compound  symmetry  system  theory  average electron effective mass [m0]
ordered Cs₀.₅Rb₀.₅Br  P4/mmm  (2,2) superlattice  DFT-PBE  0.33
SnHfCO  R3m  -  LAK  0.87
calcite-type gallium borate  R3̄c  -  DFT-PBEsol  0.57
ordered Hg₀.₅Mg₀.₅Se  P6₃mc  -  RPBE  0.06
2H-copper gallium oxide  -  -  optB88-vdW  0.47
La₂MgO₄  I4/mmm  -  DFT-r2SCAN  0.56
strontium peroxide  I4/mmm  -  DFT-PBE  1.04
Al₂In₂SbAsP₂  Pmm2  (1,1) superlattice  TPSS  0.13